DFT results

SrLaAlSiO₆ (space group F-43m), temperature: 300 / Boltzmann equation in the hybrid HSE06 / orientation-averaged phonon thermal conductivity at 300 K calculated with the HSE06 hybrid functional: 12.4 W m⁻¹ K⁻¹ / HSE06-BTE phonon thermal conductivity at 300 K, minimised over all directions: 12.38 W m⁻¹ K⁻¹ / lattice thermal conductivity anisotropy ratio κ_max/κ_min at 300 K (BTE, HSE06): 1.00 / avg. phonon linewidth/frequency (300 K, BTE, HSE06): 1.80 % / κC/(κP + κC) at 300 K (phonon BTE, HSE06): 6.00 %